Calculated properties

* interstitial O near the interface of SiO2 on Si(111), 6.2 Å into the amorphous SiO2 from interface 1, bonded to 2 Si at charge 0, bonded to 2 Si at charge -2: r2SCAN (remark: one site in one model; shallow levels aren't counted; includes a wider rearrangement of the stack; its depth differs with its charge) q for all EF within the Si band gap -2 e